Calculations on gaseous Nb(SH)⁻ (quartet, anion of: (sulfanyl)niobium) with PBE0-D3(BJ)//ωB97X-D3(BJ) (remark: a ground state's spin is unsure) yield a relative electronic energy of the sextet (quartet = 0) of -0.13 eV. Calculations on gaseous OsI3 (name: osmium triiodide) with r2SCAN-D4//ωB97X-D3(BJ) yield a relative electronic energy of the sextet (quartet = 0) of 0.35 eV and an electronic energy difference E(doublet) − E(quartet) of 0.56 eV. With r2SCAN-D4//ωB97X-D3(BJ), we obtain for gaseous RuCl(OH)⁺ (quartet, cation of: chloro(hydroxo)ruthenium) a relative electronic energy of the sextet (quartet = 0) of 0.23 eV. Calculations on gaseous RuF2⁺ (quartet, cation of: ruthenium difluoride) with PBE0-D3(BJ)//ωB97X-D3(BJ) yield a relative electronic energy of the sextet (quartet = 0) of 0.23 eV. Calculations on gaseous NbMe⁻ (quartet, anion of: methylniobium) with PBE0-D3(BJ)//ωB97X-D3(BJ) (remark: a ground state's spin is unsure) yield a relative electronic energy of the sextet (quartet = 0) of -0.08 eV. With PBE0-D3(BJ)//ωB97X-D3(BJ), we obtain for gaseous Mo(NCMe)2⁻ (quartet, anion of: bis(acetonitrile)molybdenum) a relative electronic energy of the sextet (quartet = 0) of 0.28 eV. With ωB97M-V//ωB97X-D3(BJ), we obtain for gaseous WFCl⁻ (quartet, anion of: chlorofluorotungsten) (remark: a ground state's spin is unsure) a relative electronic energy of the sextet (quartet = 0) of 0.51 eV. Calculations on gaseous WHF⁻ (quartet, anion of: fluorohydridotungsten) with PBE0-D3(BJ)//ωB97X-D3(BJ) (remark: a ground state's spin is unsure) yield a relative electronic energy of the sextet (quartet = 0) of -0.09 eV. With r2SCAN-D4//ωB97X-D3(BJ), we obtain for gaseous Mo(OH)2⁻ (quartet, anion of: dihydroxomolybdenum) a relative electronic energy of the sextet (quartet = 0) of 0.04 eV. With B2GP-PLYP-D3(BJ)//ωB97X-D3(BJ), we obtain for gaseous Mo(C2H4)⁻ (quartet, anion of: (ethylene)molybdenum) (remark: a ground state's spin is unsure) a relative electronic energy of the sextet (quartet = 0) of 0.06 eV. With r2SCAN-D4//ωB97X-D3(BJ), we obtain for gaseous W(PF3)2⁺ (quartet, cation of: bis(trifluorophosphine)tungsten) (remark: a ground state's spin is unsure) a relative electronic energy of the sextet (quartet = 0) of 0.18 eV. Calculations on gaseous Mo(CO)⁻ (quartet, anion of: carbonylmolybdenum) with B2GP-PLYP-D3(BJ)//ωB97X-D3(BJ) (remark: a ground state's spin is unsure) yield a relative electronic energy of the sextet (quartet = 0) of 0.26 eV and an electronic energy difference E(doublet) − E(quartet) of -0.11 eV. Calculations on gaseous ReF3⁻ (quartet, anion of: rhenium trifluoride) with ωB97M-V//ωB97X-D3(BJ) yield a relative electronic energy of the sextet (quartet = 0) of 0.41 eV. With r2SCAN-D4//ωB97X-D3(BJ), we obtain for gaseous Nb(OEt)⁻ (quartet, anion of: ethoxoniobium) a relative electronic energy of the sextet (quartet = 0) of 0.03 eV. With B2GP-PLYP-D3(BJ)//ωB97X-D3(BJ), we obtain for gaseous RuClBr⁺ (quartet, cation of: bromochlororuthenium) a relative electronic energy of the sextet (quartet = 0) of 0.05 eV. Calculations on gaseous Mo(CO)(NH3)⁻ (quartet, anion of: ammine(carbonyl)molybdenum) with ωB97M-V//ωB97X-D3(BJ) (remark: spin-contaminated) yield a relative electronic energy of the sextet (quartet = 0) of 0.43 eV.